tetragonal GaMgPd6 (#123) | PBEsol | volume per atom: 14.6 Å³ per atom
tetragonal Ba2FO3Tl (#129) | HSE06 | volume per atom: 18.3 Å³ per atom